Ba2Zn3AlGe4 in P-4m2 / DFT (r2SCAN) / electrons per atom (filled shells, Ba 5p): 6.0 / band centre from the Fermi level (filled shells, Ba 5p): -13.76 eV / electrons per atom (filled shells, Zn 3d): 10 / band centre from the Fermi level (filled shells, Zn 3d): -7.65 eV / electrons per atom (filled shells, Al 3p): 2.1 / band centre from the Fermi level (filled shells, Al 3p): -4.69 eV
Li2ZnS2 in P3m1 / DFT (r2SCAN) / electrons per atom (filled shells, Zn 3d): 10 / band centre from the valence band top (filled shells, Zn 3d): -6.15 eV / electrons per atom (filled shells, S 3p): 5.3 / band centre from the valence band top (filled shells, S 3p): -1.95 eV
C2H5BrN6PbS in P2_1/c / r2SCAN+rVV10 / electrons per atom (filled shells, Pb 6s): 1.9 / band centre from the valence band top (filled shells, Pb 6s): -6.27 eV / electrons per atom (filled shells, Pb 6p): 1.2 / band centre from the valence band top (filled shells, Pb 6p): -3.19 eV / electrons per atom (filled shells, C 2p): 2.0 / band centre from the valence band top (filled shells, C 2p): -6.40 eV
BaYCuSe3 in Cmcm / r2SCAN+rVV10 / electrons per atom (filled shells, Ba 5p): 6.0 / band centre from the valence band top (filled shells, Ba 5p): -13.08 eV / electrons per atom (filled shells, Y 4d): 1.9 / electrons per atom (filled shells, Cu 3d): 9.8 / band centre from the valence band top (filled shells, Cu 3d): -1.85 eV / electrons per atom (filled shells, Se 4p): 5.0
C5H6OS in P212121 / r2SCAN+rVV10 / electrons per atom (filled shells, S 3p): 3.7 / band centre from the valence band top (filled shells, S 3p): -3.49 eV
C16H14N4O5 in P-1 / r2SCAN+rVV10 / electrons per atom (filled shells, N 2p): 3.4 / band centre from the valence band top (filled shells, N 2p): -5.04 eV
VCo4Ga5 in P4/mmm / DFT (r2SCAN) / electrons per atom (filled shells, Ga 4p): 2.4 / band centre from the Fermi level (filled shells, Ga 4p): -4.57 eV
Sc5AgGa2 in I4/mcm / DFT (r2SCAN) / electrons per atom (filled shells, Sc 3d): 1.8 / band centre from the Fermi level (filled shells, Sc 3d): -1.32 eV / electrons per atom (filled shells, Ag 4d): 9.7 / band centre from the Fermi level (filled shells, Ag 4d): -5.24 eV / electrons per atom (filled shells, Ga 4s): 1.2 / band centre from the Fermi level (filled shells, Ga 4s): -6.56 eV
Cd(NH2)I in Pmma / r2SCAN+rVV10 / electrons per atom (filled shells, Cd 4d): 10 / band centre from the valence band top (filled shells, Cd 4d): -7.55 eV / electrons per atom (filled shells, N 2p): 4.5 / band centre from the valence band top (filled shells, N 2p): -4.23 eV / electrons per atom (filled shells, H 1s): 0.4 / band centre from the valence band top (filled shells, H 1s): -6.34 eV
Cu2Fe5(PO4)6 in P-1 / r2SCAN+U / electrons per atom (filled shells, Cu 3d): 9.2 / band centre from the valence band top (filled shells, Cu 3d): -2.64 eV / electrons per atom (filled shells, Fe 3d): 5.7 / band centre from the valence band top (filled shells, Fe 3d): -6.41 eV / electrons per atom (filled shells, P 3p): 1.0 / band centre from the valence band top (filled shells, P 3p): -6.73 eV
Ca4Au5Ge2 in P2/m / DFT (r2SCAN) / electrons per atom (filled shells, Au 5d): 9.8 / band centre from the Fermi level (filled shells, Au 5d): -4.69 eV / electrons per atom (filled shells, Ge 4s): 1.6 / band centre from the Fermi level (filled shells, Ge 4s): -8.51 eV / electrons per atom (filled shells, Ge 4p): 3.5 / band centre from the Fermi level (filled shells, Ge 4p): -2.71 eV
CsLiBaP2O7 in P2_1/c / DFT (r2SCAN) / electrons per atom (filled shells, O 2p): 5.1 / band centre from the valence band top (filled shells, O 2p): -2.41 eV
Fr2P3 in Fmmm / r2SCAN+rVV10 / electrons per atom (filled shells, P 3p): 3.8 / band centre from the valence band top (filled shells, P 3p): -3.37 eV
C15H11NO4 in P-1 / r2SCAN+rVV10 / electrons per atom (filled shells, N 2p): 3.5 / band centre from the valence band top (filled shells, N 2p): -6.82 eV
Np2Tc3Ge4 in P2_1/c / DFT (r2SCAN) / electrons per atom (filled shells, Np 6d): 2.6 / band centre from the Fermi level (filled shells, Np 6d): -3.25 eV / electrons per atom (filled shells, Np 5f): 4.1 / band centre from the Fermi level (filled shells, Np 5f): -0.95 eV / electrons per atom (filled shells, Tc 4d): 6.2 / band centre from the Fermi level (filled shells, Tc 4d): -2.33 eV
C4H22Cl3O10Pr in P-1 / r2SCAN+rVV10 / electrons per atom (filled shells, Pr 5d): 1.1 / band centre from the valence band top (filled shells, Pr 5d): -3.36 eV / electrons per atom (filled shells, H 1s): 0.5 / band centre from the valence band top (filled shells, H 1s): -5.81 eV / electrons per atom (filled shells, C 2p): 2.6 / band centre from the valence band top (filled shells, C 2p): -4.83 eV